[RPBE] Al/Al(111), single adatom at an A-type step with alternating Al and In edge atoms (remark: the adatom is metastable, as it's lower once it enters or rearranges the surface; the added element's arrangement is assumed): energy at the step's foot relative to the terrace = -0.445 eV